Crystal; Space group; Functional; Result
HO–Si–O–Si–CN dimers at −1% strain; -; DFT (PBE); "strain and steric energy 0.11 eV per dimer; IE 6.59 eV"
Y4Ni2ZnSn; I4/mcm; r2SCAN meta-GGA; net spin moment 0.00 μB/atom